Relaxed structures from a DFT study of these cases:
- MoO2Cl2 adsorbed on a full inhibitor layer of butanethiol (bound by BuSH → C4H9S* + ½ H2; 5.0 per nm²) on Mo(110), with half a layer of O in threefold hollows (2×1)
- the reaction MoO2Cl2 → MoO2Cl* + Cl* at a full inhibitor layer of butanethiol (bound by BuSH → C4H9S* + ½ H2; 5.0 per nm²) on Mo(110), with half a layer of O in threefold hollows (2×1)
- the reaction [C4H9S]* + MoO2Cl2 → Cl* + [C4H9S]MoO2Cl at a full inhibitor layer of butanethiol (bound by BuSH → C4H9S* + ½ H2; 5.0 per nm²) on Mo(110), with half a layer of O in threefold hollows (2×1)
- MoO2Cl2 adsorbed on a full inhibitor layer of butanethiol (bound by BuSH → C4H9S* + ½ H2; 5.0 per nm²), less one molecule per cell, on Mo(110), with half a layer of O in threefold hollows (2×1)
- the reaction [C4H9S]* + MoO2Cl2 → Cl* + [C4H9S]MoO2Cl at a full inhibitor layer of butanethiol (bound by BuSH → C4H9S* + ½ H2; 5.0 per nm²), less one molecule per cell, on Mo(110), with half a layer of O in threefold hollows (2×1)
- the reaction MoO2Cl2 → MoO2Cl* + Cl* at a full inhibitor layer of butanethiol (bound by BuSH → C4H9S* + ½ H2; 5.0 per nm²), less one molecule per cell, on Mo(110), with half a layer of O in threefold hollows (2×1)
- the reaction MoO2Cl2 → MoOCl2* + O* at a full inhibitor layer of butanethiol (bound by BuSH → C4H9S* + ½ H2; 5.0 per nm²), less one molecule per cell, on Mo(110), with half a layer of O in threefold hollows (2×1)

They can include metastable forms and reference structures, such as a clean host or a free molecule. Learned potentials proposed many of the starting structures, and made any amorphous part.

A slab (C36Cl2H81Mo105O15S9), relaxed in r2SCAN+rVV10 with the first 52 atoms held:
248
Lattice="13.7045 0 0 -5.4097 13.2607 0 0 0 30" pbc="T T F"
Mo 2.164 0.51 6
Mo 9.016 0.51 6
Mo -0.361 1.53 6
Mo 6.492 1.53 6
Mo 3.967 2.55 6
Mo 10.819 2.55 6
Mo 1.443 3.57 6
Mo 8.295 3.57 6
Mo -1.082 4.59 6
Mo 5.77 4.59 6
Mo 3.246 5.61 6
Mo 10.098 5.61 6
Mo 0.721 6.63 6
Mo 7.573 6.63 6
Mo -1.803 7.65 6
Mo 5.049 7.65 6
Mo 2.525 8.671 6
Mo 9.377 8.671 6
Mo 0 9.691 6
Mo 6.852 9.691 6
Mo -2.525 10.711 6
Mo 4.328 10.711 6
Mo 1.803 11.731 6
Mo 8.655 11.731 6
Mo -0.721 12.751 6
Mo 6.131 12.751 6
Mo 0 0 8.223
Mo 6.852 0 8.223
Mo 4.328 1.02 8.223
Mo 11.18 1.02 8.223
Mo 1.803 2.04 8.223
Mo 8.655 2.04 8.223
Mo -0.721 3.06 8.223
Mo 6.131 3.06 8.223
Mo 3.606 4.08 8.223
Mo 10.459 4.08 8.223
Mo 1.082 5.1 8.223
Mo 7.934 5.1 8.223
Mo -1.443 6.12 8.223
Mo 5.41 6.12 8.223
Mo 2.885 7.14 8.223
Mo 9.737 7.14 8.223
Mo 0.361 8.161 8.223
Mo 7.213 8.161 8.223
Mo -2.164 9.181 8.223
Mo 4.688 9.181 8.223
Mo 2.164 10.201 8.223
Mo 9.016 10.201 8.223
Mo -0.361 11.221 8.223
Mo 6.492 11.221 8.223
Mo -2.885 12.241 8.223
Mo 3.967 12.241 8.223
Mo 2.192 0.504 10.421
Mo -0.351 1.531 10.415
Mo 1.468 3.549 10.438
Mo 8.319 3.566 10.421
Mo 5.777 4.58 10.406
Mo 3.274 5.611 10.417
Mo 0.729 6.623 10.428
Mo 5.077 7.646 10.417
Mo 6.877 9.69 10.438
Mo 4.34 10.702 10.429
Mo 8.684 11.727 10.433
Mo 9.028 0.508 10.469
Mo 6.503 1.54 10.451
Mo 3.985 2.555 10.462
Mo 10.825 2.556 10.462
Mo -1.057 4.59 10.486
Mo 10.14 5.629 10.482
Mo 7.579 6.617 10.461
Mo -1.801 7.638 10.455
Mo 2.563 8.668 10.478
Mo 9.384 8.675 10.454
Mo 0.024 9.692 10.485
Mo -2.529 10.723 10.451
Mo 1.799 11.719 10.452
Mo -0.713 12.756 10.46
Mo 6.167 12.76 10.488
Mo 1.79 2.065 12.615
Mo 3.71 4.083 12.634
Mo 7.895 5.107 12.611
Mo 9.776 7.107 12.642
Mo 2.898 7.193 12.63
Mo 0.414 8.254 12.603
Mo 4.003 12.319 12.601
Mo 0.163 0.037 12.654
Mo 11.337 1.076 12.703
Mo 8.717 2.063 12.709
Mo 6.27 3.05 12.652
Mo -0.708 3.153 12.673
Mo 1.273 5.156 12.665
Mo 5.387 6.117 12.676
Mo 7.271 8.182 12.729
Mo -2.183 9.145 12.716
Mo 4.865 9.211 12.675
Mo -0.33 11.201 12.67
Mo 6.504 11.26 12.65
Mo -2.83 12.241 12.717
Mo 1.444 13.243 12.721
Mo 4.303 1.017 12.753
Mo 10.444 4.081 12.753
Mo 8.979 10.183 12.751
Mo -1.225 6.172 12.859
Mo 2.38 10.307 12.86
O 8.489 0.395 13.82
O 5.976 1.478 13.847
O 3.315 2.479 13.821
O 0.966 3.482 13.784
O 9.406 5.491 13.832
O 7.01 6.503 13.807
O 4.498 7.543 13.819
O 1.963 8.525 13.82
O -0.571 9.554 13.824
O 8.087 11.678 13.846
O 5.562 12.649 13.789
O -1.635 4.472 13.89
O -3.102 10.617 13.863
S -2.419 7.504 14.435
S 5.166 4.509 14.53
S 1.172 11.621 14.459
S 12.952 1.31 14.561
S 9.875 2.721 14.736
S 0.526 6.239 14.726
S 4.08 10.328 14.726
S 8.421 8.839 14.76
S -1.696 12.943 14.752
H 8.06 4.216 15.306
H 3.004 4.243 15.587
H 6.854 10.461 15.675
H -3.933 13.055 15.662
H 11.238 0.217 15.865
H 2.35 1.332 15.884
C 8.685 3.535 15.883
H 0.546 4.124 15.885
H 4.014 8.219 15.866
H 2.438 8.987 15.877
C 2.429 0.242 15.954
C 3.987 4.543 15.956
H -1.018 4.904 16.012
C 3.5 9.166 16.041
C 7.299 9.534 16.041
C 12.274 0.483 16.071
C 0.056 5.081 16.08
H 6.507 8.791 16.179
H 7.444 12.821 16.182
H 6.481 0.627 16.281
H 8.052 2.741 16.285
H 3.959 5.59 16.273
C -2.468 7.63 16.258
H -2.046 9.737 16.318
C 0.991 11.751 16.278
H -0.626 8.716 16.445
H 2.64 13.122 16.441
H 10.246 4.863 16.484
H 10.176 7.696 16.506
H -0.08 11.686 16.467
H -2.07 6.682 16.623
H 4.572 2.608 16.676
H 1.486 10.87 16.688
C -1.667 8.814 16.771
C 1.595 13.056 16.767
H 11.879 2.349 17.041
C 9.442 4.291 16.961
H 8.108 5.972 17.027
C 4.48 3.632 17.061
H 8.812 10.562 17.172
C 12.412 1.416 17.257
C 8.096 9.742 17.322
H -2.44 11.93 17.296
C -2.543 13.021 17.328
H -0.241 1.686 17.403
H 5.478 3.953 17.378
C 0.466 5.688 17.411
C 3.784 9.722 17.42
H 3.865 0.159 17.549
H 1.558 5.75 17.473
H 0.106 6.721 17.483
H 8.691 8.846 17.529
H 3.337 10.716 17.539
H 4.857 9.861 17.555
H 9.918 3.585 17.653
C 8.529 5.242 17.73
H 2.54 3.317 17.931
H 7.677 4.685 18.134
H -4.494 12.991 18.226
C 3.53 3.664 18.253
H 2.187 8.582 18.306
C -1.747 8.874 18.298
H 6.556 10.868 18.326
C 1.507 13.185 18.286
H 10.807 0.505 18.36
H 6.915 2.091 18.354
H 3.756 7.814 18.409
C 1.911 0.128 18.456
C 11.854 0.785 18.529
H 1.803 1.217 18.51
H 8.522 1.372 18.482
H 0.26 3.845 18.502
H -1.173 4.848 18.52
H 10.143 6.476 18.495
C 3.249 8.782 18.498
C 7.212 10.016 18.534
H -0.902 10.863 18.548
H 3.402 4.702 18.58
C -0.077 4.884 18.586
H -2.767 9.143 18.597
H 0.464 13.082 18.605
H -1.569 7.873 18.708
H 6.561 9.149 18.693
H 0.277 9.558 18.663
H 6.977 13.11 18.736
C 7.475 1.254 18.777
H 2.049 12.356 18.755
C 9.26 5.949 18.863
O 5.63 6.206 18.918
C -0.748 9.845 18.912
H 4.218 1.793 19.094
C 4.034 2.821 19.413
H 8.624 6.69 19.357
H 11.42 2.643 19.562
H 9.591 5.239 19.624
C 11.961 1.709 19.734
H 8.617 11.185 19.693
H 4.98 3.21 19.797
C 8.012 10.283 19.798
H -2.942 11.759 19.774
C -3.024 12.848 19.799
H 7.421 1.337 19.864
H -0.701 1.967 19.937
C 0.349 5.459 19.929
C 3.428 9.342 19.902
H 1.437 5.467 20.02
H 0.004 6.491 20.041
H 8.682 9.449 20.022
H -0.833 9.868 20
H 2.921 10.305 20.006
H 4.486 9.5 20.131
H -2.04 13.245 20.058
H 3.321 2.799 20.24
H 11.551 1.245 20.633
Mo 5.835 6.212 20.603
H -3.712 13.112 20.604
H 3.022 8.668 20.658
H 7.358 10.411 20.662
H -0.054 4.881 20.762
O 6.523 7.671 21.104
Cl 7.123 4.451 21.258
Cl 3.826 5.896 21.618

A slab (C36Cl2H81Mo105O15S9), relaxed in r2SCAN+rVV10 with the first 52 atoms held:
248
Lattice="13.7045 0 0 -5.4097 13.2607 0 0 0 30" pbc="T T F"
Mo 2.164 0.51 6
Mo 9.016 0.51 6
Mo -0.361 1.53 6
Mo 6.492 1.53 6
Mo 3.967 2.55 6
Mo 10.819 2.55 6
Mo 1.443 3.57 6
Mo 8.295 3.57 6
Mo -1.082 4.59 6
Mo 5.77 4.59 6
Mo 3.246 5.61 6
Mo 10.098 5.61 6
Mo 0.721 6.63 6
Mo 7.573 6.63 6
Mo -1.803 7.65 6
Mo 5.049 7.65 6
Mo 2.525 8.671 6
Mo 9.377 8.671 6
Mo 0 9.691 6
Mo 6.852 9.691 6
Mo -2.525 10.711 6
Mo 4.328 10.711 6
Mo 1.803 11.731 6
Mo 8.655 11.731 6
Mo -0.721 12.751 6
Mo 6.131 12.751 6
Mo 0 0 8.223
Mo 6.852 0 8.223
Mo 4.328 1.02 8.223
Mo 11.18 1.02 8.223
Mo 1.803 2.04 8.223
Mo 8.655 2.04 8.223
Mo -0.721 3.06 8.223
Mo 6.131 3.06 8.223
Mo 3.606 4.08 8.223
Mo 10.459 4.08 8.223
Mo 1.082 5.1 8.223
Mo 7.934 5.1 8.223
Mo -1.443 6.12 8.223
Mo 5.41 6.12 8.223
Mo 2.885 7.14 8.223
Mo 9.737 7.14 8.223
Mo 0.361 8.161 8.223
Mo 7.213 8.161 8.223
Mo -2.164 9.181 8.223
Mo 4.688 9.181 8.223
Mo 2.164 10.201 8.223
Mo 9.016 10.201 8.223
Mo -0.361 11.221 8.223
Mo 6.492 11.221 8.223
Mo -2.885 12.241 8.223
Mo 3.967 12.241 8.223
Mo 2.194 0.505 10.42
Mo -0.351 1.533 10.413
Mo 1.469 3.551 10.44
Mo 8.316 3.564 10.422
Mo 5.776 4.58 10.408
Mo 3.275 5.611 10.419
Mo 0.73 6.624 10.43
Mo 5.079 7.646 10.422
Mo 6.879 9.687 10.439
Mo 4.339 10.702 10.429
Mo 8.686 11.728 10.433
Mo 9.028 0.508 10.469
Mo 6.502 1.54 10.452
Mo 3.986 2.554 10.464
Mo 10.826 2.557 10.465
Mo -1.056 4.593 10.487
Mo 10.14 5.627 10.483
Mo 7.579 6.616 10.462
Mo -1.801 7.638 10.457
Mo 2.563 8.667 10.482
Mo 9.384 8.675 10.455
Mo 0.024 9.692 10.49
Mo -2.527 10.724 10.453
Mo 1.798 11.716 10.454
Mo -0.713 12.755 10.463
Mo 6.166 12.761 10.486
Mo 0.163 0.051 12.644
Mo 1.791 2.069 12.616
Mo 3.71 4.088 12.639
Mo 7.891 5.105 12.614
Mo 9.772 7.103 12.641
Mo 2.896 7.199 12.636
Mo 0.412 8.254 12.61
Mo 6.507 11.267 12.642
Mo 4.003 12.317 12.603
Mo 11.333 1.082 12.705
Mo 8.714 2.06 12.706
Mo 6.265 3.052 12.658
Mo -0.71 3.158 12.676
Mo 1.269 5.161 12.67
Mo 5.389 6.123 12.678
Mo 7.284 8.186 12.742
Mo -2.187 9.138 12.723
Mo 4.862 9.221 12.674
Mo -0.333 11.2 12.678
Mo -2.83 12.242 12.72
Mo 1.442 13.239 12.726
Mo 4.302 1.017 12.756
Mo 10.441 4.081 12.754
Mo 8.979 10.18 12.753
Mo -1.231 6.173 12.864
Mo 2.376 10.299 12.867
O 8.487 0.392 13.822
O 3.315 2.479 13.823
O 0.968 3.484 13.785
O 9.4 5.487 13.834
O 7.014 6.503 13.811
O 4.505 7.552 13.817
O 1.959 8.519 13.836
O -0.577 9.552 13.831
O 8.1 11.693 13.829
O 5.565 12.648 13.788
O 5.977 1.476 13.852
O -1.639 4.471 13.894
O -3.103 10.615 13.864
S -2.439 7.5 14.446
S 5.167 4.508 14.535
S 1.171 11.613 14.464
S 12.952 1.319 14.555
S 9.876 2.713 14.73
S 0.522 6.236 14.735
S 4.063 10.332 14.728
S 8.382 8.888 14.809
S -1.686 12.935 14.757
H 8.078 4.217 15.341
H 6.787 10.602 15.37
H 3.01 4.203 15.589
H -3.946 13.04 15.618
H 4.033 8.207 15.839
C 2.415 0.204 15.946
H 11.236 0.225 15.851
H 2.349 1.297 15.909
C 8.677 3.493 15.894
H 0.542 4.113 15.879
H 2.469 8.988 15.947
C 7.154 9.719 15.89
C 3.99 4.504 15.965
H -1.019 4.897 16.019
H 6.328 9.013 16.002
C 12.269 0.495 16.064
C 0.056 5.07 16.084
C 3.541 9.157 16.058
H 8.02 2.692 16.245
H 7.442 12.837 16.178
H 6.452 0.593 16.324
H 3.952 5.546 16.3
C -2.498 7.604 16.272
C 1.009 11.714 16.288
H -2.026 9.699 16.355
H 10.148 7.702 16.518
H -0.627 8.645 16.452
H -0.059 11.618 16.49
H 2.628 13.118 16.456
H 4.592 2.562 16.646
H 10.211 4.807 16.579
H -2.128 6.642 16.631
H 1.533 10.841 16.679
C -1.663 8.761 16.791
C 1.588 13.025 16.79
H 11.885 2.369 17.022
C 9.435 4.171 17.02
C 4.486 3.575 17.054
H 8.713 10.59 17.096
C 7.74 10.1 17.241
C 12.395 1.427 17.251
H 8.03 5.779 17.283
H -2.52 11.843 17.255
C -2.606 12.935 17.316
H -0.259 1.677 17.426
H 5.478 3.9 17.388
C 0.474 5.664 17.418
C 3.901 9.678 17.437
H 1.567 5.727 17.474
H 0.112 6.695 17.503
H 4.98 9.842 17.517
H 3.801 0.047 17.582
H 9.949 3.42 17.631
H 3.437 10.655 17.616
H 7.08 10.862 17.678
H 2.537 3.235 17.894
C 8.523 5.019 17.901
H 8.601 8.224 17.861
H -4.589 12.91 18.136
C 3.524 3.571 18.238
C 7.87 8.95 18.231
H 10.738 0.554 18.304
H 7.723 4.393 18.311
H 3.933 7.717 18.318
H 6.917 8.408 18.286
C -1.726 8.802 18.318
C 1.512 13.126 18.311
C 1.81 0.029 18.416
H 6.885 2.029 18.405
H 2.378 8.521 18.427
C 11.788 0.802 18.505
H 1.716 1.118 18.491
H 8.504 1.336 18.521
H 0.287 3.81 18.493
H -1.156 4.799 18.522
C 3.459 8.686 18.512
H 3.395 4.598 18.597
C -0.061 4.844 18.587
H -2.747 9.047 18.63
H -0.923 10.805 18.577
H 0.472 13.001 18.637
H 10.099 6.307 18.657
H -1.526 7.8 18.714
H 0.289 9.527 18.656
H 6.877 13.11 18.716
C 7.46 1.196 18.818
H 2.07 12.297 18.763
C -0.738 9.788 18.927
H 4.171 1.664 19.038
C 9.29 5.676 19.039
O 5.644 5.99 19.189
C 4.012 2.691 19.377
H 11.375 2.663 19.542
H 8.646 6.313 19.649
C 8.265 9.44 19.616
H 9.194 10.013 19.578
C 11.887 1.714 19.72
H 9.735 4.927 19.699
H -3.085 11.628 19.708
H 4.967 3.048 19.767
C -3.192 12.713 19.765
H 7.408 1.266 19.905
C 0.361 5.411 19.935
C 3.809 9.157 19.916
H -0.774 1.943 19.953
H 1.449 5.439 20.022
H 4.89 9.263 20.036
H -0.804 9.796 20.016
H 7.494 10.097 20.028
H -0.005 6.433 20.065
H 3.353 10.128 20.131
H -2.234 13.119 20.097
H 3.3 2.667 20.205
H 8.4 8.619 20.319
H -3.934 12.933 20.535
H 11.441 1.253 20.602
H 3.459 8.453 20.673
H -0.025 4.812 20.762
Mo 5.802 5.889 20.874
Cl 7.093 4.103 21.437
O 6.485 7.306 21.486
Cl 3.763 5.543 21.816

A slab (C36Cl2H81Mo105O15S9, net moment 0.4 μB), relaxed in r2SCAN+rVV10 with the first 52 atoms held:
248
Lattice="13.7045 0 0 -5.4097 13.2607 0 0 0 30" pbc="T T F"
Mo 2.164 0.51 6
Mo 9.016 0.51 6
Mo -0.361 1.53 6
Mo 6.492 1.53 6
Mo 3.967 2.55 6
Mo 10.819 2.55 6
Mo 1.443 3.57 6
Mo 8.295 3.57 6
Mo -1.082 4.59 6
Mo 5.77 4.59 6
Mo 3.246 5.61 6
Mo 10.098 5.61 6
Mo 0.721 6.63 6
Mo 7.573 6.63 6
Mo -1.803 7.65 6
Mo 5.049 7.65 6
Mo 2.525 8.671 6
Mo 9.377 8.671 6
Mo 0 9.691 6
Mo 6.852 9.691 6
Mo -2.525 10.711 6
Mo 4.328 10.711 6
Mo 1.803 11.731 6
Mo 8.655 11.731 6
Mo -0.721 12.751 6
Mo 6.131 12.751 6
Mo 0 0 8.223
Mo 6.852 0 8.223
Mo 4.328 1.02 8.223
Mo 11.18 1.02 8.223
Mo 1.803 2.04 8.223
Mo 8.655 2.04 8.223
Mo -0.721 3.06 8.223
Mo 6.131 3.06 8.223
Mo 3.606 4.08 8.223
Mo 10.459 4.08 8.223
Mo 1.082 5.1 8.223
Mo 7.934 5.1 8.223
Mo -1.443 6.12 8.223
Mo 5.41 6.12 8.223
Mo 2.885 7.14 8.223
Mo 9.737 7.14 8.223
Mo 0.361 8.161 8.223
Mo 7.213 8.161 8.223
Mo -2.164 9.181 8.223
Mo 4.688 9.181 8.223
Mo 2.164 10.201 8.223
Mo 9.016 10.201 8.223
Mo -0.361 11.221 8.223
Mo 6.492 11.221 8.223
Mo -2.885 12.241 8.223
Mo 3.967 12.241 8.223
Mo 2.192 0.505 10.421
Mo -0.35 1.532 10.415
Mo 1.468 3.549 10.438
Mo 8.319 3.566 10.422
Mo 5.777 4.581 10.406
Mo 3.274 5.612 10.417
Mo 0.729 6.623 10.428
Mo 5.078 7.646 10.417
Mo 6.877 9.69 10.437
Mo 4.34 10.702 10.429
Mo 8.684 11.727 10.432
Mo 9.028 0.508 10.469
Mo 6.503 1.541 10.452
Mo 3.985 2.555 10.462
Mo 10.826 2.556 10.462
Mo -1.057 4.59 10.486
Mo 10.14 5.629 10.483
Mo 7.579 6.617 10.462
Mo -1.801 7.638 10.454
Mo 2.564 8.669 10.478
Mo 9.384 8.675 10.454
Mo 0.024 9.692 10.485
Mo -2.528 10.723 10.451
Mo 1.8 11.718 10.452
Mo -0.712 12.756 10.46
Mo 6.167 12.76 10.488
Mo 1.791 2.066 12.615
Mo 3.709 4.084 12.635
Mo 7.895 5.107 12.612
Mo 9.776 7.106 12.643
Mo 2.898 7.193 12.63
Mo 0.414 8.254 12.603
Mo 6.505 11.261 12.65
Mo 4.004 12.318 12.602
Mo 0.163 0.038 12.653
Mo 11.336 1.076 12.702
Mo 8.716 2.063 12.709
Mo 6.271 3.05 12.652
Mo -0.708 3.153 12.674
Mo 1.272 5.157 12.665
Mo 5.387 6.117 12.676
Mo 7.271 8.183 12.729
Mo -2.183 9.144 12.716
Mo 4.865 9.211 12.675
Mo -0.33 11.201 12.671
Mo -2.83 12.242 12.717
Mo 1.444 13.242 12.721
Mo 4.303 1.017 12.753
Mo 10.444 4.081 12.753
Mo 8.979 10.183 12.751
Mo -1.226 6.172 12.859
Mo 2.38 10.306 12.859
O 8.489 0.395 13.82
O 5.977 1.477 13.847
O 3.315 2.479 13.821
O 0.967 3.482 13.783
O 9.406 5.491 13.832
O 7.01 6.503 13.806
O 4.499 7.543 13.818
O 1.963 8.525 13.82
O -0.571 9.554 13.824
O 8.088 11.679 13.845
O 5.563 12.649 13.789
O -1.635 4.471 13.891
O -3.102 10.617 13.862
S -2.419 7.505 14.436
S 5.166 4.508 14.529
S 1.173 11.619 14.459
S 12.952 1.31 14.56
S 9.876 2.719 14.735
S 0.526 6.239 14.727
S 4.08 10.327 14.726
S 8.421 8.84 14.759
S -1.694 12.942 14.752
H 8.062 4.215 15.308
H 3.006 4.241 15.586
H 6.852 10.459 15.674
H -3.932 13.051 15.662
H 11.238 0.221 15.864
H 2.349 1.328 15.88
C 8.689 3.533 15.885
H 0.547 4.126 15.887
H 4.014 8.219 15.868
H 2.437 8.987 15.879
C 2.429 0.239 15.953
C 3.988 4.541 15.956
H -1.017 4.906 16.013
C 3.5 9.167 16.042
C 7.297 9.532 16.04
C 12.274 0.486 16.071
C 0.057 5.083 16.082
H 6.506 8.788 16.177
H 7.443 12.824 16.183
H 6.485 0.626 16.284
H 8.056 2.739 16.288
H 3.961 5.588 16.272
C -2.469 7.631 16.259
H -2.048 9.738 16.32
C 0.993 11.749 16.279
H -0.626 8.717 16.446
H 2.643 13.119 16.444
H 10.251 4.86 16.485
H 10.175 7.696 16.507
H -0.078 11.684 16.468
H -2.071 6.682 16.624
H 4.574 2.607 16.674
H 1.488 10.867 16.688
C -1.668 8.815 16.773
C 1.598 13.054 16.769
H 11.88 2.353 17.04
C 9.446 4.289 16.962
H 8.113 5.971 17.026
C 4.481 3.63 17.06
H 8.811 10.559 17.171
C 12.412 1.42 17.256
C 8.094 9.74 17.321
H -2.437 11.93 17.296
C -2.542 13.021 17.327
H -0.242 1.688 17.404
H 5.478 3.952 17.379
C 0.467 5.691 17.412
C 3.784 9.724 17.421
H 3.865 0.16 17.548
H 1.559 5.753 17.475
H 0.106 6.724 17.483
H 8.688 8.843 17.53
H 3.337 10.718 17.538
H 4.856 9.864 17.555
H 9.922 3.583 17.654
C 8.534 5.24 17.729
H 2.541 3.314 17.929
H 7.681 4.684 18.134
H -4.494 12.99 18.224
C 3.53 3.662 18.252
H 2.188 8.585 18.309
C -1.748 8.874 18.3
H 6.554 10.868 18.324
C 1.51 13.181 18.288
H 10.804 0.51 18.358
H 6.917 2.088 18.359
H 3.757 7.818 18.413
C 1.91 0.127 18.455
C 11.852 0.788 18.528
H 1.802 1.216 18.508
H 8.524 1.369 18.484
H 0.259 3.848 18.502
H -1.173 4.852 18.519
H 10.147 6.475 18.495
C 3.249 8.785 18.5
C 7.21 10.015 18.533
H -0.902 10.862 18.549
H 3.403 4.699 18.58
C -0.078 4.887 18.587
H -2.768 9.142 18.599
H 0.466 13.079 18.606
H -1.569 7.872 18.709
H 6.558 9.148 18.693
H 0.276 9.557 18.664
H 6.972 13.112 18.734
C 7.477 1.25 18.78
H 2.05 12.352 18.757
C 9.263 5.949 18.862
O 5.628 6.206 18.884
C -0.748 9.845 18.913
H 4.222 1.791 19.092
C 4.037 2.819 19.411
H 8.627 6.689 19.356
H 11.419 2.646 19.563
H 9.593 5.239 19.624
C 11.958 1.711 19.734
H 8.615 11.183 19.692
H 4.981 3.21 19.796
C 8.01 10.282 19.797
H -2.941 11.759 19.773
C -3.024 12.847 19.798
H 7.424 1.333 19.867
H -0.703 1.967 19.938
C 0.348 5.461 19.93
C 3.429 9.347 19.903
H 1.436 5.467 20.024
H 0.004 6.493 20.043
H 8.679 9.447 20.021
H -0.833 9.867 20.001
H 2.918 10.309 20.007
H 4.486 9.507 20.131
H -2.041 13.246 20.057
H 3.325 2.796 20.238
H 11.546 1.246 20.63
Mo 5.836 6.226 20.572
H -3.712 13.111 20.603
H 3.025 8.672 20.66
H 7.356 10.408 20.66
H -0.056 4.882 20.762
O 6.525 7.684 21.086
Cl 7.108 4.451 21.244
Cl 3.828 5.889 21.598
